First-principles data

We ran LAK on r2SCAN geometries on a Zn atom (bonded to 4 O; 3.27 Å from the defect) at interstitial H (charge -1; as a hydroxyl; nearest metals Zn at 2.6 Å, In at 2.6 Å, In at 2.9 Å, In at 2.9 Å and In at 3.0 Å) in amorphous indium gallium zinc oxide with an atomic ratio of In:Ga:Zn = 2:1:2 (remark: such values missed their lab check; a learned potential made the glass; it may ionize in a larger cell; metals trap two of the electrons, and in HSE06 such forms are almost never as stable as charge +1) and found that its C_Q(⁶⁷Zn) is -21.9 MHz.

We ran r2SCAN on a Re dopant on an Al site (Re(Al)) in tetragonal niobium trialuminide (I4/mmm) (most favorable crystallographically distinct site) (remark: not checked against measurements) and found that its Re impurity formation energy, referenced to bulk Re and bulk Al is 2.17 eV.

When an O atom (of a hydroxyl; neighbours In at 2.16 Å (which has 6 O), In at 2.17 Å (5 O), In at 2.33 Å (5 O); H at 0.990 Å; 0.99 Å from the defect) at interstitial H (charge +1; as a hydroxyl; nearest metals In at 2.6 Å, In at 2.6 Å, In at 2.7 Å, Zn at 2.8 Å and Zn at 2.9 Å) in amorphous In-Zn mixed oxide with a molar In-to-Zn ratio of 2:1 (convolved with a 1 eV broadening function, energies calibrated on the observed peak of ZnO) is calculated with r2SCAN with half a core hole (remark: not checked against measurements; a learned potential made the glass), the O K-edge σ_abs at peak 1 of 2 is 0.62 Mb and the O K-edge absorption cross section at the 2nd of 2 peaks is 1.65 Mb.

We ran LAK on r2SCAN geometries on an O atom (bonded to 1 In and 2 Ga at 1.83 to 2.10 Å) in amorphous In-Ga mixed oxide with a molar In-to-Ga ratio of 1:5 (pristine, quenched model 3) (remark: such values missed their lab check; a learned potential made the glass) and found that its electric quadrupole coupling constant C_Q of the O-17 nucleus is 5.07 MHz.

When Ru (Fm-3m) (under a constant hydrostatic pressure of 8 GPa, in tension along [100], other stresses relaxed, stress and strain counted from the hydrostatic state) is calculated with r2SCAN (remark: past the first instability in r2SCAN), the true tensile stress at 25% strain is 54.3 GPa, the true tensile stress at 27.5% strain is 54.2 GPa, the true tensile stress at 30% strain is 53.8 GPa and the true tensile stress at 32.5% strain is 52.2 GPa.

We ran r2SCAN on Ar migration by the interstitial mechanism in Ti2AlC (P63/mmc) (on the way Ar takes a site of Al and pushes that atom out, at the highest saddle for diffusion in three dimensions, Ar next to 3 Ti and 1 C and 3 Al, host C displaced off the lattice sites) (remark: rough, from a coarse k-mesh) and found that its relaxation volume is 19.1 Å³.

We ran RPBE at r2SCAN's lattice on a Sc dopant on an Al site next to a native N interstitial (Sc(Al)–N(i)) in wurtzite aluminium nitride (P6_3mc) (charge state +1, Cs symmetry) and found that its N–N bond length at the defect is 1.268 Å.

When the gas-phase protolysis VCl4 + N2H4 → V(NH2NH)Cl3 + HCl is calculated with ωB97M-V//ωB97X-D3(BJ) (remark: this method missed its lab check on activation energies), the Δ‡H at 298 K (doublet PES, referenced to separated reactants) is -23.9 kJ mol⁻¹.

We ran r2SCAN on an O atom (bonded to 1 Ga and 3 Zn; 3.11 Å from the defect) at an O vacancy (charge 0; the missing O was bonded to 1 Ga and 3 Zn; nearest metals Zn at 1.4 Å, Zn at 1.8 Å, Zn at 2.1 Å, Ga at 2.2 Å and Ga at 3.5 Å) in amorphous Ga-Zn oxide (Ga:Zn = 1:1) (remark: such values missed their lab check; a learned potential made the glass) and found that its electric quadrupole coupling constant C_Q of the O-17 nucleus is -3.11 MHz and its asymmetry η_Q of the quadrupole coupling tensor is 0.52.

When the decomposition of HCHO* into CH2* and O* over Si/Ti-terminated TiSi2(131) in the C54 phase (lattice constants ordered a < b < c) is calculated with r2SCAN+rVV10//rev-vdW-DF2 (remark: the same calculation in rev-vdW-DF2 missed its lab check), the E_TS − E_IS, with the adsorbed reactant as initial state is 0.85 eV and the transition-state energy relative to the gas-phase reactant is -1.61 eV.

When the product complex of the gas-phase protolysis Ru(acac)2(CO)2 + HCl → Ru(acac)Cl(CO)2 + Hacac (singlet; Hacac: acetylacetone (enol), acac: acetylacetonate) is calculated with ωB97M-V//ωB97X-D3(BJ) (remark: not checked against measurements), the enthalpy at 298 K with respect to the infinitely separated reactants is -43.7 kJ mol⁻¹.

We ran r2SCAN+rVV10 on Mg- and W-codoped o-HfO2 (Pca2₁), Mg at 3.12% and W at 3.12% of the cation sublattice (stress-free, one Hf30MgWO64 SQS, monodomain, 1 = long axis, 3 = polarization direction with fluorite as the nonpolar reference) (remark: not checked against measurements) and found that its second-order elastic constant C11 is 383 GPa, its second-order elastic constant C22 is 405 GPa, its second-order elastic constant C33 is 396 GPa, its second-order elastic constant C23 is 129 GPa, its second-order elastic constant C13 is 109 GPa and its second-order elastic constant C12 is 146 GPa.

We ran r2SCAN+rVV10 on polar orthorhombic (Pca21) ZrO2 with Sn on 6.25% of the cation sites (clamped to the polar phase's (111) plane at -2% biaxial strain, in its own lowest orientation, one quasi-random Zr30Sn2O64 cell) (remark: not checked against measurements) and found that its theoretical energy band gap (counting any defect levels) is 4.3 eV.

When the etch step (*O)3Si(CH3) + OH(g) → (*O)3Si(CH2•) + H2O(g) (OH• taking H) on (101) surface of α-cristobalite SiO2 with a single-silanol density of 4.9 nm⁻² (1.63 nm² surface cell) is calculated with r2SCAN+rVV10, the O-H distance at the transition state (a bond that the reaction forms) is 1.52 Å and the carbon–hydrogen separation in the transition state for the bond that breaks is 1.15 Å.

When a Ga atom (bonded to 5 O; 3.75 Å from the defect) at an O vacancy with one H 3.0 Å away (charge +1; as H on metal; the missing O was bonded to 2 In and 2 Ga; the metals nearest to the vacant site are In at 2.2 Å, Ga at 2.4 Å, Ga at 2.4 Å, In at 2.8 Å and Ga at 3.4 Å) in amorphous In-Ga oxide (In:Ga = 1:1) is calculated with r2SCAN (remark: such values missed their lab check; a learned potential made the glass), the ⁷¹Ga QCC (C_Q) is 12.9 MHz and the asymmetry η_Q of the quadrupole coupling tensor is 0.38.

When vacancy-compensated Ga-doped ZrO2 (monoclinic, P21/c) with 6.25% Ga on cation sites and 1.56% vacancies on O sites (+2% biaxial strain relative to the polar phase's (001) plane, lowest-energy orientation for this phase, one Zr30Ga2O63 SQS cell) is calculated with r2SCAN+rVV10, the σ_∥ (mean in-plane stress, tensile positive) is 0.4 GPa.

We ran ωB97M-V//r2SCAN+rVV10 on the ligand transfer F* + B(NMe2)3 → NMe2* + BF(NMe2)2, which hands NMe2 to a top La atom (originally bonded to 9 F) on (0001) facet of LaF3 (1.33 nm² surface cell) (remark: not checked against measurements) and found that its adsorption energy of the unreacted molecule (negative = exothermic) is -0.87 eV.

When the third transition state in the aqueous cleavage of the Hf-O bond of Hf(OH)3-OY(OH)2(H2O) (a cluster model of doped or mixed HfO2) by H3PO4 (3 further explicit waters, etchant at 1 mol/L, a path on which the metal first binds the new group; at this point: Hf-O breaks) is calculated with ωB97M-V/SMD//B3LYP-D4, the WBI of the Hf–O bond to the leaving group is 0.14, the IAO charge on the central Hf atom is 1.72 e and the q_IAO(leaving O) is -0.68 e.

When a Cd dopant on a Ga site next to the P vacancy (Cd(Ga)–V(P)) in zinc-blende gallium(III) phosphide (charge +2, atom: Ga with 3 P at 2.29 to 2.30 Å, 2.9 Å from the defect) is calculated with HSE06 ΔSCF on r2SCAN geometries (remark: such values missed their lab check, which had only other elements; one k-point can split like atoms by about 0.3 eV), the Ga 2p core-level shift (CLS) referenced to the ideal bulk crystal is 1.29 eV.

We ran r2SCAN molecular dynamics on one impact of a neutral 25 eV Ar atom on Si(100)-(2×1), with one H on each dimer atom, after 6.8 exchanges per nm² of H for F (incident along the normal, aimed at a point 0.1 Å from the highest Si atom, on a line that passes 0.59 Å from F 1.5 Å above the top and 0.10 Å from Si at the top, slab at 0 K, depths below the host's highest atom, negative above it) (remark: one trajectory, not a mean) and found that its distance from the impinging particle to its closest neighbor after 1.2 fs of simulation time is 3.23 Å, its distance from the impinging particle to its closest neighbor after 7.1 fs of simulation time is 2.60 Å, its distance from the impinging particle to its closest neighbor after 13.1 fs of simulation time is 1.99 Å, its distance from the impinging particle to its closest neighbor after 19.7 fs of simulation time is 1.59 Å, its distance from the impinging particle to its closest neighbor after 21.3 fs of simulation time is 1.59 Å and its distance from the impinging particle to its closest neighbor after 30.3 fs of simulation time is 2.28 Å.

When H_i in a-In-W-O (In:W = 14:1) (N = 156 atoms, sample 2) is calculated with r2SCAN (remark: a learned potential made the glass; the activation energy is too high, to judge by measurements on In-Ga-Zn oxides), the E_m (long-range, from the deepest site), q = +1 is 1.02 eV.

We ran RPBE on r2SCAN geometries on Cd dissolved in cubic hafnium mononitride (Fm-3m) (rich limits from the elemental reference phases or the onset of spontaneous vacancy formation, neglecting secondary compound phases) (remark: not checked against measurements) and found that its equilibrium activation energy for diffusion by the interstitial mechanism, relative to its most stable site (Hf-rich limit) is 10.55 eV and its equilibrium activation energy for diffusion by the interstitial mechanism, relative to its most stable site (N-rich limit) is 11.32 eV.

When PdSi (Pnma) (MnP-type structure, axes b < a < c, in tension along [010], other stresses relaxed) is calculated with r2SCAN (remark: past the first instability in r2SCAN), the strain energy at 15% tensile strain is 93.4 meV atom⁻¹, the strain energy at 17.5% tensile strain is 123.3 meV atom⁻¹, the strain energy at 20% tensile strain is 153.5 meV atom⁻¹, the strain energy at 21.2% tensile strain is 168.4 meV atom⁻¹ and the strain energy at 22.5% tensile strain is 182.5 meV atom⁻¹.

When an O atom (bonded to 1 In, 2 Ga and 1 Zn; 3.27 Å from the defect) at interstitial H (charge -1; as a hydroxyl; nearest metals Zn at 2.4 Å, Ga at 2.4 Å, Ga at 2.4 Å, Ga at 2.5 Å and Ga at 2.7 Å) in amorphous indium gallium zinc oxide with an atomic ratio of In:Ga:Zn = 1:4:1 is calculated with HSE06 on r2SCAN geometries (remark: such values missed their lab check; a learned potential made the glass; metals trap two of the electrons, and in HSE06 such forms are almost never as stable as charge +1; includes a lasting rearrangement of the glass), the electric quadrupole coupling constant C_Q of the O-17 nucleus is -1.88 MHz.

We ran r2SCAN on HSE06 geometries on a Co dopant on a Si site (Co(Si)) in zinc-blende SiGe (F-43m) (an ordered alloy, charge -2, spin 3/2, about Td symmetry, nucleus: Si with 4 Ge at 2.40 to 2.41 Å, 5.53 Å from the atom with the most spin, mean of 6 alike) and found that its Voronoi spin population of the atom is 0.001 electrons.

When Ta at the Σ13 symmetric tilt grain boundary of fcc Cu with boundary plane (431) and tilt axis [-111] (most compressed Cu substitutional site, solute coverage 1/0.98 nm⁻²) is calculated with r2SCAN (remark: this method missed its lab check), the solute binding energy relative to a substitutional site in bulk Cu, negative if bound is -0.06 eV.

We ran r2SCAN on an Au dopant on a Ti site (Au(Ti)) in rhombohedral lead zirconate titanate 50/50 (R3m) and found that its QTAIM charge of the Au atom with the defect in the +1 charge state is 1.81 e, its QTAIM charge of the Au atom with the defect in the 0 charge state is 1.54 e, its QTAIM charge of the Au atom with the defect in the -1 charge state is 1.27 e and its QTAIM charge of the Au atom with the defect in the -3 charge state is 0.43 e.

We ran PBEsol on the band of the S-H stretch of weakly hydrogen-bonded SH bonded to Ge (3 modes per cell) on Ge(100)-(2×1), with one SH and one H on each dimer, and every SH on the same side of the row (1.3 nm² cell) (remark: not checked against measurements) and found that its infrared intensity I_⊥ (per cell, field perpendicular to the surface plane) is 0.4 km/mol.

When the reaction MoOBr* → MoO* + Br* on Mo/Si-terminated tetragonal MoSi2(110) is calculated with r2SCAN+rVV10//rev-vdW-DF2 (remark: this method puts whole depositions too far uphill), the Δ_rE for separately adsorbed species is 1.37 eV.

When SiH2Cl2 on an otherwise clean Ni(100) surface (1.04 intact molecules per nm²) is calculated with r2SCAN+rVV10 (remark: at best metastable, as a reacted form is lower in r2SCAN+rVV10), the Q_Bader(adsorbate), net is -0.03 e, the ΔWF on adsorption is -1.09 eV and the adsorbate magnetic moment, Hirshfeld spin analysis, magnitude is 0.01 μ_B.

We ran PBEsol ΔSCF on HSE06 geometries on a Ga atom (bonded to 5 O at 1.85 to 2.14 Å; 3.0 Å from the defect's centre; 6.2 Å into the amorphous In3GaZn2O8 from the interface) at an O vacancy (charge +2; 6.8 Å into the amorphous In3GaZn2O8 from the interface) in a stack of a-Al2O3/a-In3GaZn2O8 stack (remark: atoms' shifts narrowly missed their lab check; one small model of the interface; includes a wider rearrangement of the stack; an unsure alignment) and found that its Ga 2p BE shift (reference: mean peak position inside the amorphous In3GaZn2O8, defect absent) is 0.13 eV, its Ga 2p binding energy shift due to initial-state effects, relative to the line averaged over the interior of the amorphous In3GaZn2O8 before the defect is introduced is 0.16 eV and its core-hole relaxation contribution to the Ga 2p chemical shift vs. the defect-free a-In3GaZn2O8 interior average is -0.03 eV.

When a surface Hf atom (bonded to 5 F and 3 O, and to N of the adsorbate; 1.6 Å below the adsorbate-free surface's top heavy atom) beside intact adsorbed N2H4 on fluorinated monoclinic HfO2(-111), with 18.3 F per nm² (coverage 0.76 per nm²) is calculated with HSE06 ΔSCF on r2SCAN+rVV10 geometries (remark: its lab check passed, but had no case like this; the surface is metastable, as it has a lower form; its calibration, in a metal, may not carry over; a bond of the surface opens; less sure for a transition metal in a compound), the Hf 4f7/2 binding energy (referenced to the vacuum level of the adsorbate-free surface, calibrated to one measured line) is 24.95 eV.